Calculated properties

r²SCAN gives alpha-MoSi2 (space group I4/mmm) a mean linear thermal expansion (1000 K) of 7.9 ppm/K and a mean linear thermal expansion (1300 K) of 7.9 ppm/K.
r²SCAN gives BaPd (space group Cmcm) a mean linear thermal expansion (100 K) of 15.5 ppm/K, a mean linear thermal expansion (200 K) of 16.8 ppm/K, a mean linear thermal expansion (300 K) of 17.0 ppm/K, a mean linear thermal expansion (400 K) of 17.1 ppm/K and a mean linear thermal expansion (500 K) of 17.2 ppm/K.
Experimentally, YB4 (P4/mbm) has a linear thermal expansion coefficient of 7.68 10⁻⁶/K (293 to 1273 K). r²SCAN predicts that tetragonal YB4 (yttrium tetraboride) (space group P4/mbm) has a mean linear thermal expansion (100 K) of 2.2 ppm/K, a mean linear thermal expansion (200 K) of 4.1 ppm/K, a mean linear thermal expansion (300 K) of 5.5 ppm/K, a mean linear thermal expansion (400 K) of 6.5 ppm/K, a mean linear thermal expansion (500 K) of 7.2 ppm/K and a mean linear thermal expansion (700 K) of 8.0 ppm/K.
r²SCAN gives body-centered cubic tantalum a mean linear thermal expansion (1000 K) of 7.0 ppm/K and a mean linear thermal expansion (1300 K) of 7.2 ppm/K.
r²SCAN predicts that L12 TiPt3 (space group Pm-3m) has a mean linear thermal expansion (100 K) of 7.0 ppm/K, a mean linear thermal expansion (200 K) of 8.9 ppm/K, a mean linear thermal expansion (300 K) of 9.3 ppm/K, a mean linear thermal expansion (400 K) of 9.5 ppm/K, a mean linear thermal expansion (500 K) of 9.6 ppm/K and a mean linear thermal expansion (700 K) of 9.7 ppm/K.
r²SCAN gives orthorhombic Gd2TiO5 a mean linear thermal expansion (1000 K) of 8.9 ppm/K and a mean linear thermal expansion (1300 K) of 9.0 ppm/K.
Experiment gives SnO2 (P42/mnm) a linear thermal expansion coefficient of 4.19 10⁻⁶/K (tetragonal, 298 to 1273 K). r²SCAN gives rutile tin dioxide a mean linear thermal expansion (100 K) of 0.7 ppm/K, a mean linear thermal expansion (200 K) of 2.2 ppm/K, a mean linear thermal expansion (300 K) of 3.5 ppm/K, a mean linear thermal expansion (400 K) of 4.2 ppm/K, a mean linear thermal expansion (500 K) of 4.6 ppm/K and a mean linear thermal expansion (700 K) of 5.0 ppm/K.
Experiment gives TaSi2 (P6422) a linear thermal expansion coefficient of 8.85 10⁻⁶/K (300 to 1273 K). r²SCAN gives hexagonal tantalum disilicide a mean linear thermal expansion (100 K) of 3.3 ppm/K, a mean linear thermal expansion (200 K) of 6.1 ppm/K, a mean linear thermal expansion (300 K) of 7.2 ppm/K, a mean linear thermal expansion (400 K) of 7.6 ppm/K, a mean linear thermal expansion (500 K) of 7.8 ppm/K and a mean linear thermal expansion (700 K) of 8.0 ppm/K.